Simulation summary

r2SCAN run on RuTiO₄ in Cmmm, No. 65 finished: wavelength (dip in reflectance) = 580 nm, reflectance (dip in reflectance) = 18 %
r2SCAN run on BaLa₃B₄O₁₂ in R32, No. 155 finished: log moment slope with log volume = 0.17, hydrostatic bulk modulus = 89.4 GPa
r2SCAN run on Ba3Ag4In4 in Immm finished: reflectance (450 nm) = 46 %, reflectance (550 nm) = 65 %, reflectance (633 nm) = 70 %, reflectance (650 nm) = 70 %
r2SCAN run on Pt₁₂NbMg₃ in P4/mmm, No. 123 finished: absorption of a small sphere in water (400 to 700 nm) = 11 μm²/μm³, absorption of a small sphere in water (700 to 1350 nm) = 3.4 μm²/μm³
r2SCAN+rVV10 run on PbH₄Se in Cmcm, No. 63 finished: electron mass within layers = 0.22 m_e, electron density of states mass = 3.1 m_e, effective density of conduction states at 300 K = 1.4e+20 per cm³, distance to the next conduction band = 0.00 eV, hole mass = 1.3 m_e, hole mass within layers = 1.0 m_e
r2SCAN run on CoScBC in P4/nmm, No. 129 finished: reflectance (450 nm) = 44 %, reflectance (550 nm) = 48 %, reflectance (633 nm) = 51 %, reflectance (650 nm) = 51 %
HSE06 run on ThTl₄Se₄ in C2/m, No. 12 finished: theoretical band gap = 1.8 eV
r2SCAN run on In₂Pd₂Ba₇ in Cmmm, No. 65 finished: interband ε2 (0.5 eV) = 37, interband ε2 (0.75 eV) = 23, interband ε2 (1 eV) = 20, interband ε2 (1.25 eV) = 18, interband ε2 (1.5 eV) = 15, interband ε2 (2 eV) = 9.7
r2SCAN+rVV10 run on ZnInGaTeS3 in P1 finished: mean Bader charge (Zn) = 0.86 e, mean Bader charge (In) = 1.20 e, mean Bader charge (Ga) = 1.16 e, mean Bader charge (Te) = -0.47 e, mean Bader charge (S) = -0.92 e
r2SCAN run on CrMo₂W in F4̄3m, No. 216 finished: reflectance (450 nm) = 61 %, reflectance (550 nm) = 59 %, reflectance (633 nm) = 58 %, reflectance (650 nm) = 58 %
r2SCAN run on TaHfSr₂O₆ in Fm3̄m, No. 225 finished: theoretical band gap with spin-orbit coupling = 0.00 eV
HSE06 run on AlZnF₅ in C2/c, No. 15 finished: theoretical band gap = 8.0 eV
r2SCAN run on NbV3Ga2C2 in P3m1 finished: absorption of a small sphere in water (400 to 700 nm) = 11 μm²/μm³, absorption of a small sphere in water (700 to 1350 nm) = 5.5 μm²/μm³
r2SCAN run on RuMn₄V₅ in P4/mmm, No. 123 finished: volume = 13 Å³/atom
r2SCAN run on Cu₃NiLa₄ in Pm, No. 6 finished: field gradient Vzz (Ni) = -5.00 ×10²¹ V/m², field gradient's asymmetry (Ni) = 0.23, quadrupole coupling size (Ni) = 19.6 MHz, highest NQR line (Ni) = 9.87 MHz
r2SCAN run on Ga₂Zn₂Ce in I4/mmm, No. 139 finished: formation energy = -0.5 eV/atom
r2SCAN+SOC run on Ti₂LaNaO₆ in Pmn2₁, No. 31 finished: r2SCAN gap with the coupling = 2.57 eV
r2SCAN run on InIrCa₄ in P1̄, No. 2 finished: electrons per atom (filled shells, Ir 5d) = 8.7, band centre from the Fermi level (filled shells, Ir 5d) = -2.21 eV, electrons per atom (filled shells, In 5s) = 1.7, band centre from the Fermi level (filled shells, In 5s) = -5.23 eV, electrons per atom (filled shells, In 5p) = 3.6, band centre from the Fermi level (filled shells, In 5p) = -1.13 eV
r2SCAN run on RhMn₂Hf₃ in P4/mmm, No. 123 finished: states at Fermi level with spin-orbit coupling = 0.65 per eV per atom, cohesive energy with spin-orbit coupling = 5.31 eV/atom
r2SCAN run on Fe₆ScGe₆ in Cmcm, No. 63, 57Fe Mössbauer effect finished: mean isomer shift against α-iron = 0.35 mm/s
r2SCAN run on In₃RhZr₁₂ in P4/mmm, No. 123 finished: interband ε2 (0.5 eV) = 103, interband ε2 (0.75 eV) = 69, interband ε2 (1 eV) = 52, interband ε2 (1.25 eV) = 37, interband ε2 (1.5 eV) = 31, interband ε2 (2 eV) = 23
r2SCAN run on U₃PtTl₂O₁₂ in R3̄m, No. 166 finished: mean Bader charge (Tl) = 0.85 e, mean Bader charge (Pt) = 1.81 e, mean Bader charge (U) = 3.02 e, mean Bader charge (O) = -1.05 e
HSE06 run on SmNdNa₂S₄ in P2/m, No. 10 (remark: 4f levels left out) finished: theoretical band gap = 3.1 eV
r2SCAN+rVV10 run on Ag₄FrCl₇ in Immm, No. 71 finished: volume = 25 Å³/atom
r2SCAN run on Zn₃Rh₄Ti in P4/mmm, No. 123 finished: field gradient Vzz (Ti) = -0.18 ×10²¹ V/m², field gradient's asymmetry (Ti) = 0.00, quadrupole coupling size (Ti) = 1.05 MHz, highest NQR line (Ti) = 0.224 MHz, field gradient Vzz (Rh) = -2.91 ×10²¹ V/m², field gradient's asymmetry (Rh) = 0.89
r2SCAN run on PdZnF₆ in R3̄, No. 148 finished: bulk over shear modulus = 1.41, longitudinal sound speed = 4.07 km/s, transverse sound speed = 2.46 km/s, mean sound speed = 2.71 km/s, Debye temperature = 352 K, minimum lattice thermal conductivity = 0.95 W/(m K)
r2SCAN run on La2RuPdN in P4/mmm finished: formation energy = -0.9 eV/atom
r2SCAN run on RhCrTi₂ in P4/mmm, No. 123 finished: volume = 14 Å³/atom
r2SCAN+U run on Fe₄Sr₄O₁₁ in Cmmm, No. 65 finished: mean Bader basin volume (Sr) = 15.4 Å³, mean Bader basin volume (Fe) = 7.8 Å³, mean Bader basin volume (O) = 12.6 Å³
r2SCAN run on MnNb₂Ta in I4/mmm, No. 139 finished: colour CIELAB (L*) = 81, colour CIELAB (a*) = 0.00, colour CIELAB (b*) = 1, colour CIELAB (C*) = 1
r2SCAN+rVV10 run on K2ZnSnSe4 in I-42m finished: formation energy = -1.0 eV/atom
HSE06 run on FeMoTe2 in P3m1 finished: theoretical band gap = 0.1 eV